Computed values

We ran DFT (r2SCAN) on NaF3 (#12) and found that its mass density is 2.47 g cm⁻³, its E_hull (compound itself excluded from the hull) is 27 meV/atom and its crystal binding energy relative to isolated atoms is 2.40 eV atom⁻¹.